{"formula": "PbCN2", "sg": "Pnma", "case": "electrons", "xc": "HSE06 with spin–orbit coupling", "Seebeck coefficient α for a doping density of 1e+18/cm³ at 900 K [uV/K]": -630, "Seebeck coefficient α for a doping density of 1e+19/cm³ at 900 K [uV/K]": -432, "Seebeck coefficient α for a doping density of 1e+20/cm³ at 900 K [uV/K]": -239, "Seebeck coefficient α for a doping density of 1e+21/cm³ at 900 K [uV/K]": -77}
{"formula": "ZrGeTeSe₃", "sg": "Cmc2₁, orthorhombic", "case": "n-type carriers", "xc": "r²SCAN with spin–orbit coupling", "remark": "The undoped crystal's own electrons and holes change the coefficient by 10 μV/K or more up to 10¹⁸ per cm³ at 600 K and up to 10¹⁹ at 900 K, and the second set's often at heavier doping and lower temperature too. Those values hang on the gap, and on giving electrons and holes the same relaxation time. r2SCAN usually makes a gap too narrow. HSE06 gives these bands a gap of 0.86 eV", "Seebeck coefficient α for a doping density of 1e+18/cm³ at 900 K [uV/K]": -59, "Seebeck coefficient α for a doping density of 1e+19/cm³ at 900 K [uV/K]": -354, "Seebeck coefficient α for a doping density of 1e+20/cm³ at 900 K [uV/K]": -260, "Seebeck coefficient α for a doping density of 1e+21/cm³ at 900 K [uV/K]": -92}
{"formula": "ZnBeSe2", "sg": "Pna21", "case": "holes", "xc": "r²SCAN with spin–orbit coupling", "Seebeck coefficient α for a doping density of 1e+18/cm³ at 900 K [uV/K]": 652, "Seebeck coefficient α for a doping density of 1e+19/cm³ at 900 K [uV/K]": 455, "Seebeck coefficient α for a doping density of 1e+20/cm³ at 900 K [uV/K]": 265, "Seebeck coefficient α for a doping density of 1e+21/cm³ at 900 K [uV/K]": 111}
{"formula": "Li₂CdSiO₄", "sg": "Pmn2₁, orthorhombic", "case": "hole-type charge carriers", "xc": "r²SCAN with spin–orbit coupling", "Seebeck coefficient α for a doping density of 1e+18/cm³ at 900 K [uV/K]": 848, "Seebeck coefficient α for a doping density of 1e+19/cm³ at 900 K [uV/K]": 650, "Seebeck coefficient α for a doping density of 1e+20/cm³ at 900 K [uV/K]": 452, "Seebeck coefficient α for a doping density of 1e+21/cm³ at 900 K [uV/K]": 254}
{"formula": "KLaPdO₃", "sg": "C2/m, monoclinic", "case": "hole-type charge carriers", "xc": "r²SCAN with spin–orbit coupling", "remark": "The undoped crystal's own electrons and holes change the coefficient by 10 μV/K or more up to 10¹⁹ per cm³ at 600 K and up to 10²⁰ at 900 K, and the second set's often at heavier doping and lower temperature too. Those values, of which some even have their sign reversed, hang on the gap, and on giving electrons and holes the same relaxation time. r2SCAN usually makes a gap too narrow. HSE06 gives these bands a gap of 2.19 eV", "Seebeck coefficient α for a doping density of 1e+18/cm³ at 900 K [uV/K]": -348, "Seebeck coefficient α for a doping density of 1e+19/cm³ at 900 K [uV/K]": -189, "Seebeck coefficient α for a doping density of 1e+20/cm³ at 900 K [uV/K]": 365, "Seebeck coefficient α for a doping density of 1e+21/cm³ at 900 K [uV/K]": 215}
{"formula": "Ba3Sc2O5S", "sg": "P4/mmm", "case": "electrons", "xc": "HSE06 with spin–orbit coupling", "Seebeck coefficient α for a doping density of 1e+18/cm³ at 900 K [uV/K]": -612, "Seebeck coefficient α for a doping density of 1e+19/cm³ at 900 K [uV/K]": -415, "Seebeck coefficient α for a doping density of 1e+20/cm³ at 900 K [uV/K]": -230, "Seebeck coefficient α for a doping density of 1e+21/cm³ at 900 K [uV/K]": -87}
{"formula": "ZrW₂O₈", "sg": "P3̄m1, trigonal", "case": "n-type carriers", "xc": "r²SCAN with spin–orbit coupling", "Seebeck coefficient α for a doping density of 1e+18/cm³ at 900 K [uV/K]": -707, "Seebeck coefficient α for a doping density of 1e+19/cm³ at 900 K [uV/K]": -509, "Seebeck coefficient α for a doping density of 1e+20/cm³ at 900 K [uV/K]": -316, "Seebeck coefficient α for a doping density of 1e+21/cm³ at 900 K [uV/K]": -145}
{"formula": "ZnC2O4", "sg": "P21/c", "case": "holes", "xc": "r²SCAN with spin–orbit coupling", "Seebeck coefficient α for a doping density of 1e+18/cm³ at 900 K [uV/K]": 804, "Seebeck coefficient α for a doping density of 1e+19/cm³ at 900 K [uV/K]": 605, "Seebeck coefficient α for a doping density of 1e+20/cm³ at 900 K [uV/K]": 407, "Seebeck coefficient α for a doping density of 1e+21/cm³ at 900 K [uV/K]": 209}
{"formula": "ThCr2B6", "sg": "Immm", "case": "holes", "xc": "r²SCAN with spin–orbit coupling", "remark": "The undoped crystal's own electrons and holes change the coefficient by 10 μV/K or more up to 10²¹ per cm³ at 300 K, up to 10²¹ at 600 K and up to 10²¹ at 900 K, and the second set's often at heavier doping and lower temperature too. Those values hang on the overlap, and on giving electrons and holes the same relaxation time. r2SCAN can close a real gap", "Seebeck coefficient α for a doping density of 1e+18/cm³ at 900 K [uV/K]": 15, "Seebeck coefficient α for a doping density of 1e+19/cm³ at 900 K [uV/K]": 15, "Seebeck coefficient α for a doping density of 1e+20/cm³ at 900 K [uV/K]": 15, "Seebeck coefficient α for a doping density of 1e+21/cm³ at 900 K [uV/K]": 17}
{"formula": "Ba₃YRhO₆", "sg": "R3̄c, rhombohedral", "case": "n-type carriers", "xc": "r²SCAN with spin–orbit coupling", "Seebeck coefficient α for a doping density of 1e+18/cm³ at 900 K [uV/K]": -820, "Seebeck coefficient α for a doping density of 1e+19/cm³ at 900 K [uV/K]": -622, "Seebeck coefficient α for a doping density of 1e+20/cm³ at 900 K [uV/K]": -424, "Seebeck coefficient α for a doping density of 1e+21/cm³ at 900 K [uV/K]": -225}
{"formula": "BaAl₂P₂", "sg": "P2₁/c, monoclinic", "case": "n-type carriers", "xc": "r²SCAN with spin–orbit coupling", "remark": "The undoped crystal's own electrons and holes change the coefficient by 10 μV/K or more up to 10¹⁸ per cm³ at 900 K, and the second set's often at heavier doping and lower temperature too. Those values hang on the gap, and on giving electrons and holes the same relaxation time. r2SCAN usually makes a gap too narrow. HSE06 gives these bands a gap of 1.56 eV", "Seebeck coefficient α for a doping density of 1e+18/cm³ at 900 K [uV/K]": -704, "Seebeck coefficient α for a doping density of 1e+19/cm³ at 900 K [uV/K]": -525, "Seebeck coefficient α for a doping density of 1e+20/cm³ at 900 K [uV/K]": -329, "Seebeck coefficient α for a doping density of 1e+21/cm³ at 900 K [uV/K]": -148}
{"formula": "Ca(OH)₂-II", "case": "n-type carriers", "xc": "r²SCAN with spin–orbit coupling", "Seebeck coefficient α for a doping density of 1e+18/cm³ at 900 K [uV/K]": -546, "Seebeck coefficient α for a doping density of 1e+19/cm³ at 900 K [uV/K]": -349, "Seebeck coefficient α for a doping density of 1e+20/cm³ at 900 K [uV/K]": -166}
{"formula": "CuGa2AsS2", "sg": "I-4m2", "case": "holes", "xc": "HSE06 with spin–orbit coupling", "Seebeck coefficient α for a doping density of 1e+18/cm³ at 900 K [uV/K]": 694, "Seebeck coefficient α for a doping density of 1e+19/cm³ at 900 K [uV/K]": 501, "Seebeck coefficient α for a doping density of 1e+20/cm³ at 900 K [uV/K]": 308, "Seebeck coefficient α for a doping density of 1e+21/cm³ at 900 K [uV/K]": 136}
{"formula": "Lu₂Ti₂O₇", "sg": "C2/m, monoclinic", "case": "n-type carriers", "xc": "HSE06 with spin–orbit coupling", "remark": "The electrons are so heavy that they may hop rather than move in bands, which the calculation assumes", "Seebeck coefficient α for a doping density of 1e+18/cm³ at 900 K [uV/K]": -871, "Seebeck coefficient α for a doping density of 1e+19/cm³ at 900 K [uV/K]": -673, "Seebeck coefficient α for a doping density of 1e+20/cm³ at 900 K [uV/K]": -474, "Seebeck coefficient α for a doping density of 1e+21/cm³ at 900 K [uV/K]": -275}
{"formula": "InGaAlSb₃", "sg": "Imm2, orthorhombic", "case": "n-type carriers", "xc": "r²SCAN with spin–orbit coupling", "remark": "The undoped crystal's own electrons and holes change the coefficient by 10 μV/K or more up to 10¹⁸ per cm³ at 900 K, and the second set's often at heavier doping and lower temperature too. Those values hang on the gap, and on giving electrons and holes the same relaxation time. r2SCAN usually makes a gap too narrow. HSE06 gives these bands a gap of 0.72 eV", "Seebeck coefficient α for a doping density of 1e+18/cm³ at 900 K [uV/K]": -328, "Seebeck coefficient α for a doping density of 1e+19/cm³ at 900 K [uV/K]": -335, "Seebeck coefficient α for a doping density of 1e+20/cm³ at 900 K [uV/K]": -196}
{"formula": "Nb₃TeI₇", "sg": "P3m1, trigonal", "case": "hole-type charge carriers", "xc": "r²SCAN with spin–orbit coupling", "remark": "The undoped crystal's own electrons and holes change the coefficient by 10 μV/K or more up to 10¹⁹ per cm³ at 600 K and up to 10²⁰ at 900 K, and the second set's often at heavier doping and lower temperature too. Those values, of which some even have their sign reversed, hang on the gap, and on giving electrons and holes the same relaxation time. r2SCAN usually makes a gap too narrow. HSE06 gives these bands a gap of 1.08 eV", "Seebeck coefficient α for a doping density of 1e+18/cm³ at 900 K [uV/K]": -229, "Seebeck coefficient α for a doping density of 1e+19/cm³ at 900 K [uV/K]": -149, "Seebeck coefficient α for a doping density of 1e+20/cm³ at 900 K [uV/K]": 292, "Seebeck coefficient α for a doping density of 1e+21/cm³ at 900 K [uV/K]": 185}